First-principles data

With PBEsol at r²SCAN's lattice, we obtain for the Mg_i defect in diamond cubic silicon (T_d configuration in charge state +2) a mean distance from Mg to 4 Si neighbours (for the defect's Mg, 64-site cell, one k-point) of 2.508 Å.